{"compound": "Nb1 O4 W1", "space_group": "Cmmm, #65", "system": "+0.8% [010] uniaxial strain", "method": "GGA-PBE", "density of states within about 0.2 eV of the Fermi energy [states/eV per atom]": 0.478}